Computed values

When unstrained MgF2 (P42/mnm) is measured, the refractive index is 1.38 (at 500 nm). When unstrained MgF2 (rutile, P42/mnm) is measured, the electronic permittivity is 1.9. At the r²SCAN+D3(BJ)-ATM level, rutile magnesium fluoride (ε_biax = +1% in the (110) plane) shows a mean electronic dielectric constant ε∞ of 1.949 and a polarization-averaged long-wavelength refractive index of 1.396.